Compound  Space group  Case  Theory  Remark  Dissolution energy neglecting zero-point vibrations [eV]  Heat of solution with zero-point correction [eV]
HfN  Fm-3m  O at an interstitial site, most favorable position, O surrounded by 4 Hf and 4 N atoms, with respect to O in gaseous O₂  DFT (r2SCAN)  not checked against measurements  -0.82  -0.74